{"compound": "aluminium nitride", "system": "silver-on-aluminum substitution, charge 0, spin 1, about C1 symmetry, nucleus: N with 3 Al at 1.83 to 1.87 Å and 1 Ag at 2.12 Å, 3.49 Å from the atom with the most spin", "method": "DD-PBE0 on HSE06 geometries", "¹⁴N isotropic hyperfine coupling constant [MHz]": 5.44, "¹⁴N anisotropic hyperfine constant b (A∥ = a + 2b) [MHz]": 6.10, "¹⁴N NQCC [MHz]": 2.47, "site spin magnetisation (Voronoi-cell integration) [electrons]": 0.265}
{"compound": "gallium mononitride", "system": "nitrogen-manganese pair (Nᵢ–Mn_Ga), charge -1, spin 2, about Cs symmetry, nucleus: N with 1 N at 1.41 Å, 2 Ga at 1.85 to 2.02 Å and 1 Mn at 1.92 Å, part of the defect, 1.92 Å from the atom with the most spin, mean of 2 alike", "method": "PBEsol on HSE06 geometries", "¹⁴N isotropic hyperfine coupling constant [MHz]": 0.28, "¹⁴N anisotropic hyperfine constant b (A∥ = a + 2b) [MHz]": -1.16, "¹⁴N NQCC [MHz]": 3.37, "site spin magnetisation (Voronoi-cell integration) [electrons]": -0.027}
{"compound": "BN", "space_group": "F-43m", "system": "C on B's site next to O on N's site, charge -1, spin 1/2, about Cs symmetry, nucleus: N with 4 B at 1.52 to 1.57 Å, 3.53 Å from the atom with the most spin, mean of 2 alike", "method": "PBEsol on HSE06 geometries", "¹⁴N isotropic hyperfine coupling constant [MHz]": 8.00, "¹⁴N anisotropic hyperfine constant b (A∥ = a + 2b) [MHz]": 0.42, "¹⁴N NQCC [MHz]": -0.38, "site spin magnetisation (Voronoi-cell integration) [electrons]": 0.008}